At the r²SCAN+rVV10 level, HfTe₅(010) on Sr₂PdO₃(001) (remark: this method failed a lab check: work of separation) shows a work of separation of 0.33 J/m².

According to r²SCAN+rVV10, the interface between Ni(111) and NaCl(001) (rock salt type) (remark: this method failed a lab check: a work of adhesion's change between two substrates) has a work of separation of 0.47 J/m², a work of adhesion (at most twice the metal's surface energy) of 0.47 J/m² and a contact angle of 144 degrees.

At the r²SCAN+rVV10 level, RuB₂(100) on Mg₂Ge(111) (remark: this method failed a lab check: work of separation) shows a work of separation of 1.80 J/m².

According to r²SCAN+rVV10, K₂S(110) on AlInAs₂(100) [zincblende (110)] has a work of separation of 0.75 J/m², a shortest distance across of 2.29 Å and an interface dipole of -2.79 eV.

According to r²SCAN+rVV10, HoAs(100) on Ba₅Ta₄O₁₅(0001) (remark: this method failed a lab check: work of separation) has a work of separation of 0.47 J/m².

According to r²SCAN+rVV10, I-42d CuGaSe2(110) on F-43m GaAs(110) has a work of separation of 1.36 J/m², a shortest distance across of 2.34 Å and an interface dipole of 0.12 eV.

At the r²SCAN+rVV10 level, Ir(111) on ReB2(11−20) (rhenium diboride structure) shows a work of separation of 5.40 J/m², a work of adhesion (at most twice the metal's surface energy) of 5.40 J/m² and a spacing of 1.80 Å.

At the r²SCAN+rVV10 level, P63/m Si3N4(10-10) on P42/mnm CoF2(100) shows a work of separation of 1.48 J/m², a shortest distance across of 1.61 Å and an interface dipole of -1.33 eV.